Computed values

Crystal  Symmetry  Functional  Electrons per atom (filled shells, Cd 4d)  Band centre from the valence band top (filled shells, Cd 4d) [eV]  Electrons per atom (filled shells, Se 4p)  Band centre from the valence band top (filled shells, Se 4p) [eV]  Electrons per atom (filled shells, S 3p)  Band centre from the valence band top (filled shells, S 3p) [eV]
Cd<sub>3</sub>Se<sub>2</sub>S  Cc, No. 9  r2SCAN+rVV10  10  -7.78  5.2  -1.91  5.2  -2.29